DFT results

a-Ga$_{2}$O$_{3}$, Ga atom (bonded to 6 O; 2.71 Å from the defect) at interstitial H (charge +1; as a hydroxyl; nearest metals Ga at 2.3 Å, Ga at 2.4 Å, Ga at 2.7 Å, Ga at 2.7 Å and Ga at 3.0 Å)
functional: HSE06 on r2SCAN geometries
remark: such values missed their lab check; a learned potential made the glass; the sign means little, as η is near 1
⁷¹Ga quadrupolar coupling constant C_Q: 13.0 MHz

α-cristobalite SiO2(101) with 4.9 single silanols per nm², band of the torsion of OH bonded to Hf (one mode per cell) at the reacting site before the step Hf-O-H* + SiMe3(NMe2) → Hf-O-SiMe3* + HNMe2 (earlier: HfCl4 binds at O-H and loses Cl as HCl, then H2O replaces the grafted group's Cl with OH, releasing HCl (three times)), 1.6 nm² cell
functional: PBEsol
remark: not checked against measurements; less sure, as it couples to atoms that were held; rough, from few k-points
IR band intensity per simulation cell (sum over both field directions parallel to the surface): 31 km/mol

Pca2₁ Hf$_{0.5}$Zr$_{0.5}$O$_{2}$, (101)-oriented film at -2% epitaxial strain, biaxial, one Hf$_{16}$Zr$_{16}$O$_{64}$ special quasirandom structure, uniform switching through the t-phase
functional: PBEsol
remark: not checked against measurements
P$_{s}$ = ΔP/2 along the c axis: 58.7 μC/cm²

the reaction CH2N* → CH2* + N* on Co/Si-terminated CoSi2(110)
functional: optB88-vdW//rev-vdW-DF2
remark: not checked against measurements
reaction energy for separately adsorbed reactants and products: -0.28 eV

monoclinic HfO2 in P21/c, Al on Hf's site next to interstitial Li, charge +1, spin 1/2, about C1 symmetry, nucleus: Li with 5 O at 1.88 to 2.08 Å, 1 Al at 2.41 Å and 2 Hf at 2.76 to 2.84 Å, part of the defect, 1.92 Å from the atom with the most spin
functional: HSE06
a$_{iso}$(⁷Li): -2.49 MHz
lithium-7 axial hyperfine parameter (A∥ − a$_{iso}$)/2: 1.99 MHz
⁷Li quadrupolar coupling constant C$_{Q}$: 0.16 MHz
integrated spin magnetization in the atom's Voronoi volume: -0.004 electrons
p-orbital spin population in the atom's PAW sphere: -0.001 electrons

ZnF$_{2}$(110) + 1 ZnF$_{2}$ unit, ligand transfer F* + SiCl2(CH3)2 → Cl* + SiFCl(CH3)2, which hands Cl to the added Zn atom (originally bonded to 5 F), surface area of 1.65 nm² per cell
functional: RPBE//r2SCAN+rVV10
remark: not checked against measurements
initial-state adsorption energy E$_{ads}$ (negative values indicate binding): -0.42 eV
reaction energy from the separated reactants to the adsorbed products, before desorption: -0.89 eV
energy of reaction from isolated reactants to desorbed products, with the surface in its most stable structure found: -0.74 eV

2H-AlN, substitutional phosphorus on the nitrogen site (PN), charge +4, atom: N with 1 P at 1.76 Å and 3 Al at 1.87 to 1.98 Å, 1.8 Å from the defect
functional: PBEsol ΔSCF on r2SCAN geometries
remark: such values missed their lab check; metastable, as the same atoms form a lower defect; an unsure alignment
N 1s core-level shift relative to the perfect crystal: 3.01 eV

hexagonal ZnO in P6$_{3}$mc, Zn-site Cu at an a+c mixed threading dislocation (TMD), Burgers vector b = 1/3⟨11-23⟩, ξ ∥ [0001], glide plane (1$\bar{1}$00), most stable core structure found, defect spacing of 10.4 Å along the dislocation line
functional: r2SCAN
remark: this method missed its lab check in Si; may not be converged with the cell's size
dislocation binding energy for a Fermi level 0.11 eV above the valence band maximum, positive if attractive: 0.98 eV
dislocation binding energy for a Fermi level 1.19 eV above the valence band maximum, positive if attractive: 0.98 eV